Simulation summary

r2SCAN, against HSE06's band edges gives Co on Fe's site in FeSbSe in P21/c a donor transition level of the dopant below the conduction-band minimum of 0.39 eV and a depth of the deepest CTL from the closest band edge of 0.39 eV.